compound & symmetry & functional & remark & result & experimental value \\
\hline
germanium monoxide(0 1 0) surface & Pca2$_1$, #29 & r2SCAN+rVV10 & - & semilocal IP 5.12 eV; electron affinity (semilocal DFT) 2.98 eV & - \\
TlSnF3 & R3c & optB86b-vdW & - & net magnetic moment μ 0.00 μ_B/atom & - \\
TlBiCl$_6$(1 0 0) surface & C2/m, #12 & r2SCAN+rVV10 & - & semilocal IP 7.80 eV; electron affinity (semilocal DFT) 5.97 eV & - \\
AcPd2Ga3 & P6/mmm & DFT (r2SCAN) & - & enthalpy of formation -0.75 eV per atom & - \\
LiTlP$_2$S$_6$ & P312, #149 & hybrid DFT (HSE06) & - & computed band-gap energy 1.42 eV & - \\
ThCr2Si2-type PrCo2Si2 & I4/mmm & DFT (r2SCAN) & 4f moments left out & net magnetic moment μ 0.00 μ_B/atom & - \\
NpAuPb & F-43m, #216 & DFT (r2SCAN) & - & enthalpy of formation -0.54 eV per atom & - \\
CsRbPtGe(1 1 0) surface & P2$_1$/m, #11 & r2SCAN+rVV10 & - & surface formation energy 0.28 J/m^2 & - \\
BiSbBr$_6$ & P312, #149 & optB86b-vdW & - & calculated density 4.90 g/cm³; energy relative to competing phases 2 meV per atom & - \\
hexagonal close-packed lead(0001) surface & - & DFT (r2SCAN) & - & surface formation energy 0.27 J/m^2 & Pb (Fm-3m): mean surface energy 0.62 J/m² (high temperature, printed temperature unit doubtful) \\
BaThSc2Si2 & P4/nmm & DFT (r2SCAN) & - & V/N 26.9 Å³ per atom & - \\
Os$_2$AlB$_2$(1 0 3) surface & I4/mmm, #139 & DFT (PBE) & - & surface formation energy 2.30 J/m^2 & - \\